DFT results

Within LDA on r²SCAN geometries, the I2 stacking fault on (0001) in hexagonal GaN (P63mc) (n-type, carrier concentration 2×10²⁰ cm⁻³) (remark: not checked against measurements) is found to have a fault energy of 36.5 mJ/m².
The inversion domain boundary of Holt's type on (10-10) in hexagonal InAs (P63mc) (after shear displacement parallel to the boundary plane, starting from the ideal structure) was studied in PBEsol on r²SCAN geometries (remark: not checked against measurements), where its fault energy equals 352 mJ/m².
Within r2SCAN, the antiphase boundary on (110) in ZnSe (F-43m) (after sliding sideways from the ideal structure, under 2% tensile biaxial strain in the plane) (remark: not checked against measurements) is found to have a fault energy of 1837 mJ/m².
Within PBEsol on r²SCAN geometries, the twin lamella three spacings thick on (111) in cubic SiC (F-43m) (for the two interfaces together) (remark: not checked against measurements) is found to have a fault energy of -27.2 mJ/m².
The intrinsic stacking fault on (111) in cubic GaAs (F-43m) was studied in PBEsol on r²SCAN geometries, where its fault energy equals 48.9 mJ/m².
The coherent twin boundary on (112) in cubic Ta (Im-3m) (with in-plane displacement from the ideal configuration, normal strain ε⊥ = −3%, including work against constant σ⊥) was studied in RPBE on r²SCAN geometries (remark: not checked against measurements), where its fault energy equals 273 mJ/m².
The I1 stacking fault on (0001) in hexagonal Hf (P63/mmc) (2% in-plane biaxial tension (strain)) was studied in PBEsol on r²SCAN geometries (remark: not checked against measurements), where its fault energy equals 200 mJ/m².
The coherent twin boundary on (111) in cubic Ge (Fd-3m) (ε⊥ = −3% (tension positive), energies as enthalpies at the resulting constant normal stress) was studied in PBEsol on r²SCAN geometries (remark: not checked against measurements), where its fault energy equals 40.7 mJ/m².
Within r2SCAN, the intrinsic stacking fault on (111) in cubic ZnTe (F-43m) (free-hole density of 10×10²⁰ /cm³) (remark: not checked against measurements) is found to have a fault energy of 22.8 mJ/m².
Within PBEsol on r²SCAN geometries, the inversion domain boundary of the type IDB* on (11-20) in hexagonal InP (P63mc) (remark: not checked against measurements) is found to have a fault energy of 200 mJ/m².
the intrinsic SF on (111) in random-alloy ZB GaAs0.917Bi0.083 (no solute enrichment or depletion) was studied in HSE06 on r²SCAN geometries (remark: the same calculation in r2SCAN missed its lab check), where its fault energy equals 44.5 mJ/m².
Within LDA on r²SCAN geometries, the coherent twin boundary on (111) in cubic BN (F-43m) (rotation-type twin, biaxially compressed by 2% in the fault plane) (remark: not checked against measurements) is found to have a fault energy of 53.1 mJ/m².
Within LDA on r²SCAN geometries, the intrinsic stacking fault on (111) in cubic AlAs (F-43m) (in-plane biaxial strain of −2% (negative = compressive)) (remark: not checked against measurements) is found to have a fault energy of 9.6 mJ/m².
Within HSE06 on r²SCAN geometries, the antiphase boundary on (110) in cubic AlSb (F-43m) (laterally shifted from the ideal geometry, n = 2×10²⁰ cm⁻³) (remark: not checked against measurements; the cell has little or no gap) is found to have a fault energy of 425 mJ/m².
The intrinsic stacking fault on (111) in cubic BAs (F-43m) (free-hole density of 10×10²⁰ /cm³) was studied in r2SCAN (remark: not checked against measurements), where its fault energy equals 52.6 mJ/m².
The intrinsic stacking fault on (111) in cubic Pt (Fm-3m) (stretched by 3% perpendicular to the plane, with the work term for that constant stress included) was studied in r2SCAN (remark: not checked against measurements), where its fault energy equals 247 mJ/m².
The inversion domain boundary of the type IDB* on (10-10) in InN (P63mc) (under 3% compressive strain along the plane's normal, counting the work against that constant stress) was studied in HSE06 on r²SCAN geometries (remark: not checked against measurements), where its fault energy equals 230 mJ/m².
The coherent twin boundary on (111) in cubic GaP (F-43m) (rotation twin, p = 2×10²⁰ cm⁻³) was studied in r2SCAN (remark: not checked against measurements), where its fault energy equals 20.8 mJ/m².
The I2 stacking fault on (0001) in hexagonal Ru (P63/mmc) was studied in PBEsol on r²SCAN geometries (remark: not checked against measurements), where its fault energy equals 651 mJ/m².
Within PBEsol on r²SCAN geometries, the stacking fault on (0001) in hexagonal TaSi2 (P6222) (fault vector 1/6[2-1-10]) (remark: the same calculation in r2SCAN missed its lab check) is found to have a fault energy of 347 mJ/m².
Within r2SCAN, the antiphase boundary on (112) in cubic RuSi (Pm-3m) (displacement vector 1/2[11-1], after lateral displacement from the ideal structure) (remark: this method missed its lab check) is found to have a fault energy of 942 mJ/m².
Within PBEsol on r²SCAN geometries, the coherent twin boundary on (111) in cubic Si (Fd-3m) (remark: not checked against measurements) is found to have a fault energy of 6.8 mJ/m².
Within r2SCAN, the coherent twin boundary on (112) in cubic Nb (Im-3m) (with in-plane displacement from the ideal configuration, normal strain ε⊥ = −3%, including work against constant σ⊥) (remark: not checked against measurements) is found to have a fault energy of 253 mJ/m².
Within r2SCAN, the antiphase boundary on (110) in cubic CdSe (F-43m) (after shear displacement parallel to the boundary plane, starting from the ideal structure) (remark: not checked against measurements) is found to have a fault energy of 1442 mJ/m².
The I1 stacking fault on (0001) in Be (P63/mmc) was studied in PBEsol on r²SCAN geometries (remark: not checked against measurements), where its fault energy equals 229 mJ/m².
the intrinsic stacking fault on (111) in a random diamond-cubic Ge0.75Sn0.25 alloy (no solute enrichment or depletion) was studied in r2SCAN (remark: this method missed its lab check), where its fault energy equals 65.5 mJ/m².
Within LDA on r²SCAN geometries, the antiphase boundary on (110) in ZnS (F-43m) (after sliding sideways from the ideal structure, under 2% tensile biaxial strain in the plane) (remark: not checked against measurements) is found to have a fault energy of 2273 mJ/m².
The I3 (T2) stacking fault on (0001) in hexagonal Ti (P63/mmc) was studied in RPBE on r²SCAN geometries (remark: not checked against measurements), where its fault energy equals 335 mJ/m².
Within PBEsol on r²SCAN geometries, the I2 stacking fault on (0001) in hexagonal ZnO (P63mc) (n-type, carrier concentration 2×10²⁰ cm⁻³) (remark: not checked against measurements) is found to have a fault energy of 51.2 mJ/m².
Within RPBE on r²SCAN geometries, the intrinsic stacking fault on (111) in cubic Au (Fm-3m) (ε⊥ = −3% (tension positive), energies as enthalpies at the resulting constant normal stress) (remark: not checked against measurements) is found to have a fault energy of 56.3 mJ/m².
Within LDA on r²SCAN geometries, the coherent twin boundary on (112) in W (Im-3m) (remark: not checked against measurements) is found to have a fault energy of 731 mJ/m².
The I2 stacking fault on (0001) in hexagonal Cd (P63/mmc) was studied in r2SCAN (remark: not checked against measurements), where its fault energy equals 62.6 mJ/m² and its fault energy before relaxation equals 61.8 mJ/m².